Calculated properties

* amorphous In-Ga oxide (In:Ga = 1:1), O atom (bonded to 1 In and 2 Ga at 1.90 to 2.08 Å), defect-free, quenched sample 6: LAK on r²SCAN geometries (remark: such values missed their lab check; a learned potential made the glass) NQCC C_Q for ¹⁷O 4.73 MHz
* amorphous 3:2:1 indium-gallium-zinc oxide, O atom (bonded to 1 In and 2 Ga; 2.79 Å from the defect) at an O vacancy holding one H (charge -1; as H on metal; the missing O was bonded to 2 In and 2 Ga; nearest metals Ga at 1.6 Å, Ga at 1.7 Å, In at 2.5 Å, In at 2.9 Å and In at 3.5 Å): LAK on r²SCAN geometries (remark: such values missed their lab check; a learned potential made the glass; metals trap two of the electrons, and in HSE06 such forms are almost never as stable as charge +1; includes a lasting rearrangement of the glass) NQCC C_Q for ¹⁷O 4.13 MHz
* amorphous Ga-Zn oxide (Ga:Zn = 1:1), O atom (bonded to 3 Ga; 2.89 Å from the defect) at an O vacancy holding one H (charge +1; as H on metal; the missing O was bonded to 2 Ga and 1 Zn; nearest metals Ga at 1.8 Å, Zn at 2.0 Å, Ga at 2.8 Å, Ga at 3.5 Å and Ga at 3.6 Å): r2SCAN (remark: such values missed their lab check; a learned potential made the glass) NQCC C_Q for ¹⁷O 5.28 MHz, asymmetry parameter η of the electric field gradient tensor 0.05
* amorphous In-Ga oxide (In:Ga = 2:1), O atom (bonded to 3 In and 1 Ga; 3.58 Å from the defect) at interstitial H (charge -1; as a hydroxyl; nearest metals Ga at 2.3 Å, In at 2.4 Å, In at 2.5 Å, In at 2.7 Å and In at 2.8 Å): LAK on r²SCAN geometries (remark: such values missed their lab check; a learned potential made the glass; it may ionize in a larger cell; metals trap two of the electrons, and in HSE06 such forms are almost never as stable as charge +1) NQCC C_Q for ¹⁷O 2.84 MHz